Task: estimate the vdW-DF-cx result for BrClHfSe2 (P1, #1) (remark: doubtful: it includes the strain energy of another functional's geometry).
Answer: HfSe2Cl2–HfSe2Br2 mixing energy (P-1 endmembers as reference) 4.136 meV/atom